Simulation summary

Formula  System  Theory  Remark  Result
Mo(110) with half a monolayer of O adsorbed at three-fold hollows in a (2×1) pattern  O atom (bonded to C, and to 2 Mo of the surface) of intact adsorbed tBuCOOH, coverage 0.89 per nm²  r2SCAN+rVV10  -  bonded O–C distance 1.27 angstrom; closest O–Mo contact distance to the surface 2.22 angstrom; maximum bond length r$_{max}$(O–Mo_surf) 2.40 angstrom; perpendicular height above the outermost heavy atom of the adsorbate-free substrate 0.8 angstrom
clean Rh(111)  O atom (bonded to C and Si, and to Rh of the surface; one of 3 alike) of intact adsorbed Si(OEt)4, coverage 1.01 per nm²  r2SCAN+rVV10  -  bonded O–C distance 1.45 angstrom; bonded O–Si distance 1.64 angstrom; d(O–Rh_surf) 2.36 angstrom; perpendicular height above the outermost heavy atom of the adsorbate-free substrate 2.4 angstrom
amorphous HfO2 with 6.7 OH per nm²  O atom (bonded to C and Hf, and to Hf of the surface; accepting an H bond from O; one of 3 alike) of intact adsorbed Hf(OMe)4, coverage 0.84 per nm²  r2SCAN+rVV10  one small patch, and a learned potential made the glass  bonded O–C distance 1.42 angstrom; bonded O–Hf distance 2.22 angstrom; d(O–Hf_surf) 2.19 angstrom; d(H···A) of the H-bond accepted from O 2.00 angstrom; perpendicular height above the outermost heavy atom of the adsorbate-free substrate -1.1 angstrom
hydroxylated ($\bar{1}$11) face of monoclinic-phase ZrO$_{2}$ bearing 4.5 bridging OH groups per square nanometer  O atom (bonded to C, and to Zr of the surface) of intact adsorbed acetic acid, coverage 0.75 per nm²  r2SCAN+rVV10  at best metastable, as a reacted form is lower; a bond of the surface opens  bonded O–C distance 1.24 angstrom; d(O–Zr_surf) 2.22 angstrom; perpendicular height above the outermost heavy atom of the adsorbate-free substrate 0.7 angstrom
Ru(0001), with a quarter layer of O in hcp hollows (2×2)  O atom (bonded to C) of intact adsorbed CO, coverage 0.99 per nm²  r2SCAN+rVV10  -  bonded O–C distance 1.15 angstrom; perpendicular height above the outermost heavy atom of the adsorbate-free substrate 1.9 angstrom
clean anatase-TiO$_{2}$(101) slab  O atom (bonded to C, and to Ti of the surface) of intact adsorbed HCOOH, coverage 0.86 per nm²  r2SCAN+rVV10  -  bonded O–C distance 1.23 angstrom; d(O–Ti_surf) 2.12 angstrom; perpendicular height above the outermost heavy atom of the adsorbate-free substrate 1.3 angstrom
α-cristobalite SiO2(101) with 4.9 single silanols per nm²  O atom (in C2H5Cl2HfO2; bonded to C and Hf; accepting an H bond from O) of the adsorbed product of the step O-HfCl3* + glycol → O-HfCl2(OCH2CH2OH)* + HCl (earlier: HfCl4 binds at O-H and loses Cl as HCl), coverage 0.61 per nm²  r2SCAN+rVV10  the product may have lower forms  bonded O–C distance 1.41 angstrom; bonded O–Hf distance 1.98 angstrom; d(H···A) of the H-bond accepted from O 1.67 angstrom; perpendicular height above the outermost heavy atom of the adsorbate-free substrate 1.1 angstrom
amorphous Si3N4 with 4.3 NH2 and 4.3 NH per nm²  O atom (in CO2; bonded to C; accepting 2 H bonds from N) of reacted CO2 (turned into CH2NO2 (with NH2 from the slab, on Si)), coverage 0.86 per nm²  r2SCAN+rVV10  one small patch, and a learned potential made the glass; the surface is metastable, as it has a lower form; other products may be lower  bonded O–C distance 1.22 angstrom; shortest H-bond length H···A (accepted from N) 2.16 angstrom; perpendicular height above the outermost heavy atom of the adsorbate-free substrate 0.4 angstrom
clean (110)-oriented RuAl surface  O atom (bonded to C, and to Ru of the surface; one of 4 alike) of intact adsorbed Cr(CO)6, coverage 1.00 per nm²  r2SCAN+rVV10  at best metastable, as a reacted form is lower  bonded O–C distance 1.23 angstrom; d(O–Ru_surf) 2.18 angstrom; perpendicular height above the outermost heavy atom of the adsorbate-free substrate 2.2 angstrom
bare NiSi(010), in the setting Pnma, whose b is the shortest axis  O atom (bonded to C; one of 4 alike) of intact adsorbed Mo(CO)6, coverage 0.89 per nm²  r2SCAN+rVV10  the thin slab distorts; the surface is metastable, as it has a lower form; at best metastable, as a reacted form is lower; a bond of the surface opens  bonded O–C distance 1.14 angstrom; perpendicular height above the outermost heavy atom of the adsorbate-free substrate 3.3 angstrom
H/Si(110) (1 ML, one H on each top Si)  O atom (in C5H9O2; bonded to C, and to Si of the surface; accepting an H bond from O) of reacted acetylacetone (enol) (turned into C5H9O2 (with H from the slab, on Si)), coverage 0.80 per nm²  r2SCAN+rVV10  other products may be lower  bonded O–C distance 1.46 angstrom; d(O–Si_surf) 1.67 angstrom; d(H···A) of the H-bond accepted from O 2.02 angstrom; perpendicular height above the outermost heavy atom of the adsorbate-free substrate 1.3 angstrom
4H-SiC  O$_\text{i}$, 4H polytype, charge 0, Cs symmetry  HSE06 at r2SCAN's lattice  -  length of the defect's O-C bond 1.401 angstrom
gaseous tetramethoxygermane (Ge(OMe)4)  O atom (bonded to C and Ge; one of 4 alike), isolated molecule  r2SCAN+rVV10  -  bonded O–C distance 1.43 angstrom; bonded O–Ge distance 1.75 angstrom
pristine (0001) facet of α-phase Al$_{2}$O$_{3}$  O atom (bonded to C, and to Al of the surface; accepting an H bond from O) of intact adsorbed acetylacetone (enol), coverage 0.73 per nm²  r2SCAN+rVV10  at best metastable, as a reacted form is lower  bonded O–C distance 1.27 angstrom; d(O–Al_surf) 1.92 angstrom; d(H···A) of the H-bond accepted from O 1.96 angstrom; perpendicular height above the outermost heavy atom of the adsorbate-free substrate 2.1 angstrom
amorphous InGaZnO$_{4}$ with a surface OH density of 6.9 nm⁻²  O atom (in C3H8AlO2; bonded to C and Al, and to Ga of the surface) of the adsorbed product of the step O-AlMe(OiPr)* + H2O → O-Al(OH)(OiPr)* + CH4 (earlier: AlMe2(OiPr) monomer binds at O-H and loses Me as CH4), coverage 0.86 per nm²  r2SCAN+rVV10  one small patch, and a learned potential made the glass; the surface is metastable, as it has a lower form; the product may have lower forms  bonded O–C distance 1.46 angstrom; bonded O–Al distance 1.84 angstrom; d(O–Ga_surf) 1.93 angstrom; perpendicular height above the outermost heavy atom of the adsorbate-free substrate 0.6 angstrom
distorted cubic TaN(100) without adsorbates  O atom (bonded to C, and to Ta of the surface) of intact adsorbed acetic acid, coverage 0.65 per nm²  r2SCAN+rVV10  the thin slab distorts; the surface is metastable, as it has a lower form; at best metastable, as a reacted form is lower  bonded O–C distance 1.34 angstrom; d(O–Ta_surf) 2.08 angstrom; perpendicular height above the outermost heavy atom of the adsorbate-free substrate 1.5 angstrom